Ru₆Ir (P3̄m1) by GGA-PBE → density of states within about 0.4 eV of the Fermi energy 0.829 states/eV per atom
Sn3C9Si4 (P3m1) by GGA-PBEsol → density of states within about 0.4 eV of the Fermi energy 0.258 states/eV per atom